Computed values

| Crystal | Symmetry | Case | Functional | Remark | Result |
|---|---|---|---|---|---|
| lithium aluminum telluride (LiAlTe2) | I-42d, #122 | substitutional antimony on the tellurium site (SbTe) | r2SCAN+rVV10, against HSE06's band edges | - | donor ionisation energy (E_C − E_D) 2.56 eV; dopant acceptor level above the valence band maximum 1.27 eV; min(E_T − E_V, E_C − E_T) for the deepest defect level 1.27 eV |
| LiYS2 | R-3m, #166 | substitutional phosphorus on the sulfur site (PS) | r2SCAN+rVV10, against HSE06's band edges | - | donor ionisation energy (E_C − E_D) 2.22 eV; defect acceptor level above the valence band edge 1.12 eV; min(E_T − E_V, E_C − E_T) for the deepest defect level 1.12 eV |
| Cs2KRhF6 | Fm-3m | interstitial H | r2SCAN+rVV10, against HSE06's band edges | - | donor ionisation energy (E_C − E_D) 2.21 eV; defect acceptor level above the valence band edge 2.77 eV; min(E_T − E_V, E_C − E_T) for the deepest defect level 2.21 eV |
| CdPbSb2P12 | Pnma, #62 | hydrogen at an interstitial site (H(i)) | r2SCAN, against HSE06's band edges | - | donor ionisation energy (E_C − E_D) 0.66 eV; defect acceptor level above the valence band edge 0.37 eV; min(E_T − E_V, E_C − E_T) for the deepest defect level 0.37 eV |
| sulvanite-type Cu3NbTe4 | - | hydrogen at an interstitial site (H(i)) | r2SCAN+rVV10, against HSE06's band edges | - | donor ionisation energy (E_C − E_D) 0.93 eV; defect acceptor level above the valence band edge 0.90 eV; min(E_T − E_V, E_C − E_T) for the deepest defect level 0.62 eV |
| K2Tl10U3O15 | Cm, #8 | substitutional nitrogen on the oxygen site (NO) | r2SCAN, against HSE06's band edges | - | donor ionisation energy (E_C − E_D) 2.08 eV; dopant acceptor ionization energy E_A − E_V 0.85 eV; min(E_T − E_V, E_C − E_T) for the deepest defect level 0.85 eV |
| praseodymium oxytelluride (Pr2O2Te) | I4/mmm, #139 | substitutional calcium on the praseodymium site (CaPr) | r2SCAN, against HSE06's band edges | 4f levels left out | donor ionisation energy (E_C − E_D) 2.41 eV |
| PbThI6 | P-31c, #163 | hydrogen at an interstitial site (H(i)) | r2SCAN+rVV10, against HSE06's band edges | - | donor ionisation energy (E_C − E_D) 1.28 eV; acceptor level of interstitial hydrogen above the valence-band maximum 1.66 eV; min(E_T − E_V, E_C − E_T) for the deepest defect level 1.28 eV |
| CsAgAu2S2 | C2/m | interstitial H | r2SCAN+rVV10, against HSE06's band edges | - | donor ionisation energy (E_C − E_D) 1.30 eV; defect acceptor level above the valence band edge 1.34 eV; min(E_T − E_V, E_C − E_T) for the deepest defect level 1.03 eV |
| ZnPdCl4 | C2/c, #15 | substitutional lithium on the zinc site (LiZn) | r2SCAN, against HSE06's band edges | - | donor ionisation energy (E_C − E_D) 3.12 eV; dopant acceptor level above the valence band maximum 0.87 eV; min(E_T − E_V, E_C − E_T) for the deepest defect level 0.87 eV |
| LaCuS2 | P2_1/c, #14 | hydrogen at an interstitial site (H(i)) | r2SCAN, against HSE06's band edges | - | donor ionisation energy (E_C − E_D) 1.09 eV; acceptor level of interstitial hydrogen above the valence-band maximum 1.11 eV; min(E_T − E_V, E_C − E_T) for the deepest defect level 1.09 eV |
| Al2TeS2 | I41md | P on S's site | r2SCAN+rVV10, against HSE06's band edges | - | donor ionisation energy (E_C − E_D) 3.32 eV; dopant acceptor level above the valence band maximum 0.84 eV; min(E_T − E_V, E_C − E_T) for the deepest defect level 0.84 eV |
| Li4SnSe4 | Pnma | As on Se's site | r2SCAN+rVV10, against HSE06's band edges | - | donor ionisation energy (E_C − E_D) 1.49 eV; dopant acceptor ionization energy E_A − E_V 1.28 eV; min(E_T − E_V, E_C − E_T) for the deepest defect level 1.28 eV |
| CdPbP14 | Pnma, #62 | hydrogen at an interstitial site (H(i)) | r2SCAN, against HSE06's band edges | - | donor ionisation energy (E_C − E_D) 0.67 eV; defect acceptor level above the valence band edge 1.43 eV; min(E_T − E_V, E_C − E_T) for the deepest defect level 0.67 eV |
| CsCu2NbTe4 | Pma2, #28 | hydrogen at an interstitial site (H(i)) | r2SCAN+rVV10, against HSE06's band edges | - | donor ionisation energy (E_C − E_D) 1.08 eV; defect acceptor level above the valence band edge 1.04 eV; min(E_T − E_V, E_C − E_T) for the deepest defect level 0.59 eV |
| lead(II) arsenate (Pb3(AsO4)2) | C2, #5 | substitutional thallium on the lead site (TlPb) | r2SCAN, against HSE06's band edges | - | donor ionisation energy (E_C − E_D) 3.61 eV; dopant acceptor level above the valence band maximum 1.15 eV; min(E_T − E_V, E_C − E_T) for the deepest defect level 1.15 eV |
| silver selenate (Ag2SeO4) | Fd-3m, #227 | hydrogen at an interstitial site (H(i)) | a hydrogen-like model (on r2SCAN's band mass) | - | donor ionisation energy (E_C − E_D) 0.05 eV; min(E_T − E_V, E_C − E_T) for the deepest defect level 0.05 eV |
| AgBe2InTe4 | I-4, #82 | hydrogen at an interstitial site (H(i)) | r2SCAN, against HSE06's band edges | - | donor ionisation energy (E_C − E_D) 0.72 eV; defect acceptor level above the valence band edge 0.89 eV; min(E_T − E_V, E_C − E_T) for the deepest defect level 0.72 eV |
| Bi2Mg3Cl12 | P312 | Li on Mg's site | r2SCAN+rVV10, against HSE06's band edges | - | donor ionisation energy (E_C − E_D) 4.60 eV; dopant acceptor level above the valence band maximum 0.97 eV; min(E_T − E_V, E_C − E_T) for the deepest defect level 0.97 eV |
| ZnSnAs2P12 | Pnma | interstitial H | r2SCAN, against HSE06's band edges | - | donor ionisation energy (E_C − E_D) 0.75 eV; defect acceptor level above the valence band edge 0.88 eV; min(E_T − E_V, E_C − E_T) for the deepest defect level 0.75 eV |
| Ag2Re3Se6 | C2/c, #15 | hydrogen at an interstitial site (H(i)) | r2SCAN, against HSE06's band edges | - | donor ionisation energy (E_C − E_D) 1.15 eV; defect acceptor level above the valence band edge 0.88 eV; min(E_T − E_V, E_C − E_T) for the deepest defect level 0.88 eV |
| InAlS2 | P2_1/c, #14 | hydrogen at an interstitial site (H(i)) | r2SCAN+rVV10, against HSE06's band edges | - | donor ionisation energy (E_C − E_D) 1.24 eV; acceptor level of interstitial hydrogen above the valence-band maximum 0.76 eV; min(E_T − E_V, E_C − E_T) for the deepest defect level 0.76 eV |
| Ca4Bi2Se | I-42d, #122 | hydrogen at an interstitial site (H(i)) | r2SCAN+rVV10, against HSE06's band edges | - | donor ionisation energy (E_C − E_D) 1.39 eV |